Simulation summary

gaseous In2(C7H17N2O)2(Me)4 in the saturated vapor over solid In2(C7H17N2O)2(Me)4 (C7H17N2O has SMILES CN(C)CC([O-])CN(C)C), molecular crystal, space group P-1, 1 formula unit per primitive cell, an ordered model of a disordered crystal
functional: r2SCAN+rVV10//rev-vdW-DF2
remark: the same calculation in rev-vdW-DF2 missed its lab check on differences between like compounds; melting and decomposition are ignored; a very soft mode may overstate the entropy and pressure
mole fraction x at the 1 Torr vapor-pressure temperature: 0.98

baddeleyite-type HfO₂, Mo atom occupying a Hf lattice site, total spin moment of 1 μB in the +1 charge state and 2 μB in the 0 charge state
functional: HISS
remark: the host also self-traps holes; from an extrapolated curve; such barriers missed their lab check, and real ones can be far lower
classical hole capture barrier at charge 0 from the configuration coordinate diagram: 0.95 eV

P21/c Hf₀.₅Zr₀.₅O₂ with 6.25% of the cations replaced by Ga, charge-balanced by O vacancies at 1.56% site concentration, zero external stress, random alloy modelled by one Hf₁₅Zr₁₅Ga₂O₆₃ SQS
functional: r2SCAN meta-GGA
remark: not checked against measurements
relative energy (polar Pca2_1 phase = 0): -50.3 meV per formula unit

InGaZnO₄ (amorphous, low density, 5.24 g/cm³), O atom (bonded to 2 Ga and 1 Zn at 1.83 to 1.95 Å), quenched sample no. 4, free of defects
functional: LAK on r2SCAN geometries
remark: such values missed their lab check; a learned potential made the glass
nuclear quadrupole coupling constant C_Q of ¹⁷O: 4.94 MHz

gas-phase dissociative ionization e⁻ + Ru(CO)2(CNMe) → Ru(CO)(CNMe)⁺ + CO + 2 e⁻, CNMe: methyl isocyanide
functional: B2GP-PLYP-D3(BJ)//ωB97X-D3(BJ)
remark: not checked against measurements
thermodynamic threshold (T = 0 K): 8.69 eV

anatase TiO2 [I41/amd], C on O's site
functional: r2SCAN with HSE06 band edges
remark: a charge may not be stable; a further charge may be stable
most positive stable charge state: 6 e

4H-SiC [P6₃mc], Sc atom occupying a Si lattice site paired with a C antisite on the Si site, 4H polytype, charge 0, Cs symmetry, local vibrational mode: the highest of 4, mainly a stretch of C-C
functional: r2SCAN meta-GGA
Δω_harm (¹²C→¹³C at defect C): -25.5 1/cm
¹²C→¹³C isotope shift of the harmonic frequency for one C atom 1.42 Å from the defect's C: -20.7 1/cm

the reaction Al(N(CH3)2)3* + ScCl3* → Al(N(CH3)2)3Cl* + ScCl2* on Al/Sc-terminated Al3Sc(111)
functional: r2SCAN+rVV10//rev-vdW-DF2
remark: this method puts whole depositions too far uphill
ΔE_rxn (species adsorbed separately): 0.65 eV

amorphous indium gallium zinc oxide with an atomic ratio of In:Ga:Zn = 2:1:1, O atom (bonded to 3 Ga; 3.35 Å from the defect) at an O vacancy (charge 0; the missing O was bonded to 2 In, 1 Ga and 1 Zn; nearest metals Ga at 1.7 Å, In at 2.0 Å, In at 2.2 Å, Zn at 2.2 Å and Zn at 3.1 Å)
functional: r2SCAN meta-GGA
remark: such values missed their lab check; a learned potential made the glass; it may ionize in a larger cell
nuclear quadrupole coupling constant C_Q of ¹⁷O: 4.36 MHz
asymmetry ηQ of the quadrupole coupling tensor: 0.73

cubic C [Fd3̄m], uniaxial tension along [100] superimposed on a constant hydrostatic tensile stress of 2 GPa, other stress components relaxed, stress and strain relative to the hydrostatic state
functional: r2SCAN meta-GGA
bond length d of the most stretched C–C pair at a tensile strain of 42.5%: 1.826 Å

hexagonal LaIr₃B₂ [P6/mmm], r²SCAN geometry
functional: r2SCAN + Boltzmann transport with a constant relaxation time
remark: this method missed its lab check on Hall coefficients for a constant mean free path; so anisotropic that a polycrystal's value can lie far from the mean
295 K ordinary Hall coeff. (low field, B along a, − for electrons, + for holes): 4.51 ×10⁻¹⁰ m³/C
low-field ordinary Hall coefficient RH at 295 K for B ∥ c: 5.19 ×10⁻¹⁰ m³/C
directionally averaged low-field Hall coefficient R0 at T = 295 K: 4.74 ×10⁻¹⁰ m³/C

substitutional W at a top-layer Al site of the Al-terminated Al₃Ta(110) surface
functional: RPBE on rescaled rev-vdW-DF2 geometries
remark: the same calculation in rev-vdW-DF2 missed its lab check on pure metals
E_sub (W replacing Al, solid W and Al as references): 2.53 eV
E_seg (vs. equivalent site 5.3 Å deep, negative when this site is preferred): 0.78 eV

perovskite cell of 4 SrTiO₃ units with 1 of its titanium atoms replaced by carbon, stress-free, space group P1, pseudocubic axes a ≤ b ≤ c
functional: PBEsol on r2SCAN+rVV10 geometries
remark: not checked against measurements
a-axis Born effective charge averaged over the Ti atoms: 5.16 e
mean Ti BEC along b: 5.28 e
mean cc component of the Born effective charge tensor of Ti: 5.63 e
a-axis Born effective charge averaged over the O atoms: -2.36 e
mean O BEC along b: -2.42 e
mean cc component of the Born effective charge tensor of O: -2.43 e

a-GaZnO (Ga:Zn = 1:5), Zn atom (bonded to 4 O; 3.33 Å from the defect) at interstitial H (charge -1; as H on metal; nearest metals Zn at 1.7 Å, Zn at 1.8 Å, Zn at 2.6 Å, Zn at 3.3 Å and Zn at 3.3 Å)
functional: LAK on r2SCAN geometries
remark: such values missed their lab check; a learned potential made the glass; usually not the lowest form at this charge
⁶⁷Zn quadrupolar coupling constant C_Q: -19.7 MHz

GaN(0001) with Ga on-top site coverages θ(NH₂) = 0.75 and θ(NH₃) = 0.25, band of the Ga-N stretch of NH3 bonded to Ga (3 modes per cell), cell covering 1.0 square nanometres
functional: r2SCAN+rVV10
remark: the slab has an unscreened polarization field
average length of the bonds undergoing the stretching vibration: 1.997 Å
longitudinal Cartesian force constant between the bonded atoms: 7.1 eV/Å²
assigned motion's contribution to the vibrational band: 68 %

lanthanum-doped GaN, hexagonal BN-like polymorph with planarity enforced, 25% cation-site doping, zero external stress, random alloy modelled by one Ga₃₆La₁₂N₄₈ SQS
functional: r2SCAN meta-GGA
remark: not checked against measurements
a-axis lattice parameter: 3.486 Å
lattice parameter c: 5.390 Å

amorphous In-Ga oxide (In:Ga = 1:2), Ga atom (bonded to 5 O; 3.41 Å from the defect) at an O vacancy holding two H (charge 0; as two H on metals; the missing O was bonded to 1 In and 2 Ga; nearest metals Ga at 1.9 Å, In at 2.4 Å, In at 3.1 Å, Ga at 3.3 Å and Ga at 3.4 Å)
functional: LAK on r2SCAN geometries
remark: such values missed their lab check; a learned potential made the glass; includes a lasting rearrangement of the glass
⁷¹Ga C_Q: -14.9 MHz

Al–Tc pair (neutral atoms, isolated), b = 0 trajectory on the lowest electronic state found, as a function of relative translational energy
functional: scalar-relativistic Hartree-Fock
remark: not checked against measurements
closest-approach distance at 1000 eV: 0.514 Å
closest-approach distance at 3000 eV: 0.3424 Å

YNiSi3 [Cmmm], r2SCAN structure, axes a < c < b
functional: r2SCAN meta-GGA
product of bulk resistivity and electron mean free path for current along a, with constant mean free path: 14.9 ×10⁻¹⁶ Ω m²
b-axis ρ₀λ figure of merit in the constant-mean-free-path approximation: 49.3 ×10⁻¹⁶ Ω m²
(ρ₀λ)_c, constant mean free path: 16.2 ×10⁻¹⁶ Ω m²
ρ0λ from the directionally averaged conductivity in the constant-mean-free-path approximation: 20.1 ×10⁻¹⁶ Ω m²

isolated slab with 5 metal-atom layers built from bulk P42/nmc Hf₀.₅Zr₀.₅O₂ in the (101) orientation, uncapped, strained -1.5% along both in-plane axes, Hf and Zr each occupying every other cation plane, face indexed on a 3.6 × 3.6 × 5.2 Å lattice
functional: r2SCAN on r2SCAN+rVV10 geometries
remark: not checked against measurements
surface energy γ (mean of both faces, relative to the equally strained crystal): 1.18 J/m2
relative energy (unstrained monoclinic P21/c bulk taken as zero): 445.2 meV per cation
excess energy of the equally strained parent bulk over the zero-strain bulk monoclinic polymorph (P21/c): 123.2 meV per cation
electron potential energy in vacuum outside the positive polar surface minus that outside the negative one: -0.07 eV

gas-phase dissociation Zr(MeCp)2Me⁻ → Zr(MeCp)2 + CH3⁻
functional: ωB97M-V//ωB97X-D3(BJ)
remark: not checked against measurements; a ground state's spin is unsure
dissociation energy at 0 K: 3.16 eV

reaction Ni(iPr-amd)2* → Ni(iPr-amd)* + iPr-amd* on Al/Ni-terminated NiAl(110) precovered with 0.6 iPr-amd per nm², 1.64 nm² cell, iPr-amd: N,N'-diisopropylacetamidinate
functional: harmonic transition-state theory on r2SCAN+rVV10//rev-vdW-DF2
remark: the same calculation in rev-vdW-DF2 missed its lab check on clean surfaces' barriers; the barrier may be far too high, as the top wasn't joined to the reactant; any barrier to entering the layer is left out; no saddle, as the path falls straight to the products; may be too fast, as any rise to the separated fragments isn't counted
log10 of the reactive uptake coefficient at 300 °C, excluding site blocking by the layer: -0.3

surface reaction CH₂NH₂_ads → CH₂_ads + NH₂_ads at the N/Ti-terminated (100) surface of TiN
functional: harmonic transition-state theory on rev-vdW-DF2
remark: this method missed its lab check on barriers
200 °C forward rate constant, log10(k/s⁻¹): -1.2
300 °C forward rate constant, log10(k/s⁻¹): 1.5
400 °C forward rate constant, log10(k/s⁻¹): 3.4
log10(k_rev/s⁻¹) at 300 °C, per site at unit coverages: 6.2

Si(001)-2×1, otherwise covered with H, at −3.0% in-plane strain, reaction Cl* + H* → HCl(g) (recombinative desorption; both atoms leave one Si atom) with both atoms from the first of two neighbouring top atoms that aren't dimerised (SiH-Cl and SiH-H), cell cross-section 2.22 nm² parallel to the surface
functional: transition-state theory on ωB97M-V//r2SCAN+rVV10
remark: r2SCAN+rVV10 missed its lab check on barriers
log10 of k in 1/s for the activated step at a temperature of 400 °C: -7.2
log10 of k in 1/s for the activated step at a temperature of 600 °C: -2.3
log10 of k in 1/s for the activated step at a temperature of 800 °C: 0.7
log10 of k in 1/s for the activated step at a temperature of 1000 °C: 2.8